DFT results

CsSrRuCl6 [P312]
functional: DFT-HSE06
highest Ru on-site moment magnitude within atom-centered spheres: 0.77 μB

RaLi2P2 [I4/mmm, #139]
functional: r²SCAN with spin–orbit coupling
SOC-corrected r2SCAN band gap: 0.64 eV